the Fe monomer at an A step (square microfacet) on Rh(111) was studied in RPBE, where its adatom energy at the step bottom relative to the terrace equals -0.850 eV.

Within r²SCAN+rVV10, the Hf monomer at an A step (square microfacet) on Al(111) (remark: the adatom is metastable, as it's lower once it enters or rearranges the surface) is found to have an adatom energy at the step bottom relative to the terrace of -1.334 eV.